Computed values

Compound  Space group  Method  Transverse speed of sound in a polycrystal [km/s]  Elastic Debye temperature [K]
SnGe5C6  Cm  PET-OMAD-S (machine-learned potential)  4.511  638.4
monoclinic ordered ZnS0.8Se0.2  Cm  GGA-PBEsol  2.732  335.9
cubic Ga4AsN3  P-43m  PET-MAD-S 1.6 (machine-learned potential)  3.680  506.7
cubic ordered Cs0.75Rb0.25Cl  Im-3m  MACE-MPA-0 (machine-learned potential)  1.544  155.4
orthorhombic ordered HfSn0.5Si0.25Ge0.25O4  Pmmm  SevenNet-0+D3(BJ) (machine-learned potential)  3.476  512.2
tetragonal ZnInGaTe4  I-4  GGA-PBEsol  1.793  188.8
monoclinic ordered Hg0.75Mg0.125Zn0.125S0.75Se0.25  Cm  PET-MAD-S 1.6 (machine-learned potential)  1.492  169.9
cubic Mo3SiC4  P-43m  PET-OMat-S (machine-learned potential)  2.686  392.1
rhombohedral MgZnHfSnO6  R3  GGA-PBEsol  3.452  510.9
Li8Se3SO16  P1  SevenNet-0 (machine-learned potential)  2.443  342.8
monoclinic Ga5AlN3As3  Pm  PET-MAD-S 1.6 (machine-learned potential)  3.230  421.8
trigonal Li2BaMgAsPO8  P3  MACE-MPA-0 (machine-learned potential)  3.537  510.1
orthorhombic As3N5  Imm2  GGA-PBEsol  3.358  492.4
orthorhombic ordered In0.8Al0.2P0.2As0.8  Imm2  PET-OMat-S (machine-learned potential)  2.418  265.2
monoclinic ordered Zn0.8Cd0.2S0.2Se0.4Te0.4  Cm  PET-OMat-S (machine-learned potential)  2.097  234.2
orthorhombic ordered Mg0.75Zn0.25F2  Immm  GGA-PBEsol  3.579  533.0
orthorhombic LaNiPt4  Cmmm  SevenNet-l3i5 (machine-learned potential)  1.925  245.0
rhombohedral ordered Mg0.5Zn0.5SnO3  R3  GGA-PBE  3.270  478.1
LuAlGa2O6  Cm  MACE-MPA-0+D3(BJ) (machine-learned potential)  3.042  451.3
monoclinic Tl2SrPbI6  C2/m  PET-MAD-S 1.6 (machine-learned potential)  1.076  102.4
monoclinic Al2In2BP5  Cm  SevenNet-0 (machine-learned potential)  2.854  348.4
rhombohedral MgZnScAl3O8  R3m  SevenNet-l3i5 (machine-learned potential)  4.666  710.5
cubic HfSc3N4  Pm-3m  GGA-PBE  5.069  737.6
rhombohedral CoOs5  R32  PET-OMat-S (machine-learned potential)  3.092  426.9